C14H20Cl2N2Na2O7S2 (C2); r²SCAN+rVV10 (remark: without LO-TO splitting); highest Γ-point phonon frequency 3685 cm⁻¹
BaAgCuS2 (Cmme); HSE06; electronic dielectric constant 6.21; refr. index 2.49; birefringence Δn 0.103; R (below Eg) 0.183; electronic polarizability volume 16.7 Å³ per formula unit
perovskite CaTcO3; r2SCAN; rms atomic displacement of calcium per Cartesian direction at 298 K 0.080 Å; rms atomic displacement of technetium per Cartesian direction at 298 K 0.051 Å; rms atomic displacement of oxygen per Cartesian direction at 298 K 0.078 Å
calcium copper ruthenium oxide (Ca2CuRuO6) (P21/c); r2SCAN; vibrational free energy F_vib at T = 50 K 61 meV/atom; vibrational free energy F_vib at T = 100 K 60 meV/atom; vibrational free energy F_vib at T = 200 K 51 meV/atom; vibrational free energy F_vib at T = 298 K 35 meV/atom; vibrational free energy F_vib at T = 600 K -52 meV/atom; vibrational free energy F_vib at T = 1000 K -224 meV/atom
terbium cobalt iodide (Tb2Co2I) (P63/mmc); r2SCAN; vibrational free energy F_vib at T = 50 K 22 meV/atom; vibrational free energy F_vib at T = 100 K 15 meV/atom; vibrational free energy F_vib at T = 200 K -11 meV/atom; vibrational free energy F_vib at T = 298 K -49 meV/atom; vibrational free energy F_vib at T = 600 K -209 meV/atom; vibrational free energy F_vib at T = 1000 K -481 meV/atom
zinc sulfide (ZnS) (P3m1); r2SCAN; theoretical band gap Eg 2.74 eV [observed: ZnS (phase not stated): band gap 3.8 eV (n-type)]
KZn2(BO3)Br2 (R32); r2SCAN; ΔE_hull 0.0 meV/atom; E_coh per atom 4.28 eV atom⁻¹; density 3.19 g/cm³
zinc manganese fluoride (ZnMnF4) (P21/c), calculated at 300 K; r²SCAN+U; lattice contribution to the thermal conductivity parallel to a 5.3 W/mK; LTC along the b-axis 5.0 W/mK; lattice part of the thermal conductivity along c 5.5 W/mK
AgGa5Te8 (C2); r²SCAN + spin-orbit coupling (remark: The undoped crystal's own electrons and holes change the coefficient by 10 μV/K or more up to 10¹⁸ per cm³ at 300 K, up to 10¹⁹ at 600 K and up to 10²⁰ at 900 K, and the second set's often at heavier doping and lower temperature too. Those values, of which some even have their sign reversed, hang on the gap, and on giving electrons and holes the same relaxation time. r2SCAN usually makes a gap too narrow. HSE06 gives these bands a gap of 0.56 eV); thermopower S (undoped, best-conducting direction, 300 K) -202 μV/K; thermopower S (undoped, best-conducting direction, 600 K) -171 μV/K; thermopower S (undoped, best-conducting direction, 900 K) -151 μV/K; intrinsic S at T = 300 K along the principal axis with the second-largest σ -182 μV/K; intrinsic S at T = 600 K along the principal axis with the second-largest σ -107 μV/K; intrinsic S at T = 900 K along the principal axis with the second-largest σ -93 μV/K
Al5C3N (P63/mmc); r2SCAN; αa (300 K) 2.7 ×10⁻⁶ K⁻¹; b-axis CTE at 300 K 2.7 ×10⁻⁶ K⁻¹; coefficient of thermal expansion (CTE) in the c direction at 300 K 14.0 ×10⁻⁶ K⁻¹
Co4MnS8 (C2/m), at 300 K; r2SCAN; 50% quantile of the κL-weighted phonon frequency distribution 80 cm⁻¹; 90% quantile of the κL-weighted phonon frequency distribution 157 cm⁻¹
Y2Cu2O5 (C2/m); r2SCAN; √⟨u_a²⟩ of O at 298 K 0.116 Å; O rms displacement from equilibrium along b, ⟨u_b²⟩^(1/2), at 298 K 0.089 Å; r.m.s. amplitude of thermal vibration of O along the c-axis at T = 298 K 0.100 Å
BaCoP2O7 (P-1); r²SCAN+U; rms atomic displacement of barium per Cartesian direction at 298 K 0.095 Å; rms atomic displacement of cobalt per Cartesian direction at 298 K 0.094 Å; rms atomic displacement of phosphorus per Cartesian direction at 298 K 0.082 Å; rms atomic displacement of oxygen per Cartesian direction at 298 K 0.105 Å
Y3In3HfSe8 (R-3m), electrons; HSE06 + spin-orbit coupling; Seebeck coefficient S at T = 900 K and doping concentration 1e+18 cm⁻³ -16 μV/K; Seebeck coefficient S at T = 900 K and doping concentration 1e+19 cm⁻³ -380 μV/K; Seebeck coefficient S at T = 900 K and doping concentration 1e+20 cm⁻³ -216 μV/K; Seebeck coefficient S at T = 900 K and doping concentration 1e+21 cm⁻³ -79 μV/K
calcium silver titanium sulfide (CaAg2TiS4) (I-42m); r2SCAN; frequency of the highest polar LO mode 450 cm⁻¹
K2NaCo(NO2)6 (Fm-3); r²SCAN+U; average phonon frequency of the K atoms 106 cm⁻¹; average phonon frequency of the Na atoms 120 cm⁻¹; average phonon frequency of the Co atoms 330 cm⁻¹; average phonon frequency of the N atoms 832 cm⁻¹; average phonon frequency of the O atoms 454 cm⁻¹
HfZr3O8 (P-1), at 300 K; r2SCAN; κL 8.5 W/mK; kL (no isotope scattering) 8.5 W/mK; lattice thermal conductivity of a polycrystal with 100 nm grains 5.8 W/mK; lattice contribution to the thermal diffusivity 3.2 mm²/s; isochoric heat capacity per unit volume 2.67 MJ/(m³ K); anharmonic linewidth/frequency (heat-capacity-weighted, %) 1.6
ZnInAlTe2Se2 (P1); r²SCAN+rVV10; cv at 298 K 0.266 J g⁻¹ K⁻¹
NdBr3 (Cmcm), at 600 K; r²SCAN+rVV10; cubic anharmonic force as a percentage of the harmonic force at classical thermal displacements 26; percentage contribution of four-phonon processes to the scattering of heat-carrying phonons 13; off-diagonal contribution to lattice thermal conductivity in percent 13
θ-TaN, calculated at 300 K; r2SCAN; cubic anharmonic force as a percentage of the harmonic force at classical thermal displacements 9; percentage contribution of four-phonon processes to the scattering of heat-carrying phonons 20; off-diagonal contribution to lattice thermal conductivity in percent 0.00
ordered MoTe0.5Se1.5 (P-6m2); r²SCAN+rVV10 and r²SCAN; maximum thickness-shear electromechanical coupling coefficient k² 0.0 %; largest effective transverse piezoelectric coefficient of a clamped film 0.06 C/m²; energy-harvesting figure of merit FOM_max 0.02 GPa
CoGaAlO4 (P4122), at 600 K; r²SCAN+U; median mean free path Λ of thermal energy carriers 68 nm; v_median of heat-carrying phonons 4.4 km s⁻¹; τ_median of heat-conducting phonons 11 ps
Sr7Zr(BO3)6 (R-3), hole transport; HSE06 + spin-orbit coupling (remark: The holes are so heavy that they may hop rather than move in bands, which the calculation assumes); Seebeck coefficient S at T = 900 K and doping concentration 1e+18 cm⁻³ 848 μV/K; Seebeck coefficient S at T = 900 K and doping concentration 1e+19 cm⁻³ 649 μV/K; Seebeck coefficient S at T = 900 K and doping concentration 1e+20 cm⁻³ 451 μV/K; Seebeck coefficient S at T = 900 K and doping concentration 1e+21 cm⁻³ 253 μV/K
zinc beryllium oxide (ZnBeO2) (I-42d); r2SCAN; second-order elastic constant C11 279 GPa; second-order elastic constant C12 150 GPa; second-order elastic constant C13 148 GPa; second-order elastic constant C33 216 GPa; second-order elastic constant C44 127 GPa; second-order elastic constant C66 119 GPa